Q: What does DFT (PBEsol) give for ScFe2GeC [Cmcm] (remark: doubtful: it relaxed to a cell whose proportions differ from the given one's by over 8%)?
A: The bulk modulus is 185 GPa.

Q: What does r2SCAN meta-GGA give for substitutional Sn on the As site in monoclinic Sr3As2 (tristrontium diarsenide) [No. 12] (1 in 14)?
A: The lattice constant a is 7.630 Å, the lattice constant b is 14.54 Å, the lattice constant c is 4.667 Å, the mean distance from the doped site to its 6 nearest neighbours is 3.312 Å and the change in volume per atom is 1.359 %.

Task: estimate the r2SCAN meta-GGA result for substitutional Al on the Ga site in orthorhombic Mg3Ga [No. 59] (1 in 8) (remark: doubtful).
Answer: density of states within about 0.4 eV of the Fermi level 0.373 states/eV per atom

Task: estimate the PET-OMAD-S (machine-learned potential) result for ZrPt5Zn4 [P4/mmm] (remark: without LO-TO splitting).
Answer: top optical phonon 214 cm-1

Task: estimate the vdW-DF3-opt1 result for the (10-11) face of rhombohedral Ta7Ir6 [No. 166] (13.4 Å film).
Answer: computed band gap 0.00 eV

Task: estimate the r2SCAN meta-GGA result for a neutral Hf-on-Al antisite (site 1 of 4) in monoclinic Hf3WAl8 [No. 8] (36-atom cell).
Answer: density of states within about 0.4 eV of the Fermi level 0.461 states/eV per atom

Q: What does HSE12s give for the (110) face of tetragonal Sc3Au2Cu [No. 123] (11.7 Å film)?
A: The computed band gap is 0.00 eV.

Q: What does r2SCAN+rVV10+SOC give for a sheet of Li2TeI6 [R-3] (1 layer)?
A: The hole mass (harmonic mean over directions) is 1.424 m_e.

Q: What does optB88-vdW give for a neutral vacancy on the Ba sublattice in tetragonal Ba2Au3Sn4Bi [No. 115] (30-atom cell)?
A: The density of states within about 0.4 eV of the Fermi level is 0.411 states/eV per atom.

Q: What does r2SCAN+rVV10 give for substitutional Pt on the Cu site in 2H-copper(I) aluminate [No. 194] (1 in 8)?
A: The net spin moment of the cell is 0.996 μB and the largest spin moment on one atom is 0.219 μB.

Task: estimate the DFT (PBEsol) result for orthorhombic LaCoC2 [No. 38].
Answer: density of states within about 0.2 eV of the Fermi level 0.400 states/eV per atom and mean Fermi velocity 1.985 10⁵ m/s

Q: What does r2SCAN meta-GGA give for substitutional Se on the As site in hexagonal SrAuAs [No. 194] (1 in 8)?
A: The computed gap between filled and empty levels is 0.000 eV.

Task: estimate the r2SCAN meta-GGA result for inverse spinel dicobalt titanate [No. 74] (remark: not the ground state).
Answer: lattice constant a 5.887 Å, lattice constant b 5.947 Å and lattice constant c 8.517 Å

Task: estimate the r2SCAN meta-GGA result for rhombohedral SrCoGe2 [No. 166].
Answer: density of states within about 0.4 eV of the Fermi level 0.525 states/eV per atom, spin polarisation near the Fermi level -42.62 % and largest spin moment on one atom 1.026 μB

Q: What does SCAN+rVV10 give for rhombohedral RbK4CuSb2 [No. 166] (remark: doubtful: it includes the strain energy of another functional's geometry)?
A: The energy of formation is -0.44 eV/atom.

Task: estimate the DFT-LDA result for a sheet of Sn2S3Se [P-1] (1 layer).
Answer: electron affinity 5.51 eV